Crystal	Symmetry	Case	measured	Functional	Remark	Result
WRh2Cu	I4/mmm	(100) surface plane, slab thickness = 5.8 Å	-	WC	-	E_vac − EF 4.77 eV
GeBi4S7	Cm	neutral Ge_S (site 5 of 7), 36-atom simulation cell, with respect to the elemental phases	-	PET-OMat-S (machine-learned potential)	doubtful: it includes the strain energy of another functional's geometry	E_f 1.96 eV
FeCo3Ga2	P4/mmm	(110) surface plane, slab thickness = 8.0 Å	-	PBEsol+DMFT	-	maximum long-time d-shell magnetic moment in the paramagnetic phase 2.638 μB; largest unscreened (instantaneous) d-shell local moment 2.832 μB
HfNbAu	P4/nmm	-	-	r2SCAN	-	unit-cell parameter a 3.452 Å; lattice parameter c 9.459 Å; crystallographic density Dx 13.80 g/cc; average nearest-neighbor distance 2.834 Å; shortest interatomic contact 2.827 Å
TaW3S7Se	Pm	-	-	TASK	-	D(E) averaged from about 0.4 eV below to about 0.4 eV above EF 0.221 states/eV per atom
Hf3VAl2C2	P3m1	-	-	r2SCAN	-	mean atomic volume 15.3 Å3/atom
K2LaO6I	Fm-3m	neutral I_i, 40-atom supercell	-	r2SCAN	-	maximum displacement of a host atom from its unrelaxed position 0.727 Å
TiNiAl2	P3m1	(11-20) surface plane, slab thickness = 9.8 Å	-	BEEF-vdW	doubtful: it includes the strain energy of another functional's geometry	surface energy 1.54 J m-2
GaP	-	-	band gap 2.25 eV (zincblende, 300 K)	WC	-	calculated widest gap in the density of states around EF 1.455 eV; calculated HOMO-LUMO gap 1.455 eV
Ni3Ga7	Im-3m	Fe_Ni, sublattice concentration 1/12	-	r2SCAN+rVV10	-	D(E) averaged from about 0.4 eV below to about 0.4 eV above EF 0.330 states/eV per atom
Fe2PdNi	I4/mmm	(100) surface plane, slab thickness = 9.0 Å	-	LDA	doubtful: it includes the strain energy of another functional's geometry	surface energy 2.69 J m-2
Rh4CoNi5	C2/m	(100) surface plane, slab thickness = 12.8 Å	-	HSE06	doubtful: the run may have ended in a false, metastable or unconverged electronic or spin state	E_vac − EF 4.31 eV